Computed values

compound	symmetry	theory	result
orthorhombic BaCuTiS3	Cmcm	r2SCAN meta-GGA	hole mass (along a) 2.0 m_e; hole mass (along c) 4.3 m_e; hole mass (along b) 14 m_e
tetragonal Mg2Rh4GaSn	P4/mmm	r2SCAN meta-GGA	bulk modulus 170 GPa